[optB86b-vdW] Co2VTiSi2 (space group Pmn21, #31), neutral silicon on the cobalt site (Si_Co) (site 2 of 2), 24-atom simulation cell, with respect to the elemental phases (remark: doubtful: it includes the strain energy of another functional's geometry): energy of formation = 0.7 eV
[PET-OMAD-S (machine-learned potential)] Ga3PAsSb (space group P3m1), neutral As-on-P antisite, 24-atom cell, from the pure elements: energy of formation = 0.1 eV